Simulation summary

Calculations on RbAgCeBr5 (space group C2/c) with r²SCAN+U yield a magnetic moment at the Ce site of 1.01 μB.

Calculations on HfNi5 (space group Cmmm) with r2SCAN yield a magnetic moment at the Hf site of -0.06 μB.